- CH3-functionalized a-SiO2 with 4.1 Si-CH3 sites per nm², C atom (in a molecule with no bond to the surface; bonded to H and 2 N) of intact adsorbed imidazole, coverage 0.69 per nm²: r2SCAN on r2SCAN+rVV10 geometries (remark: one small patch, and a learned potential made the glass) net Bader charge of the carbon atom in the ground state 1.10 e, final-state Bader charge of C, including the core-hole charge -0.22 e, adsorbate Bader electron gain in the core-hole state (overstates charge transfer) 0.08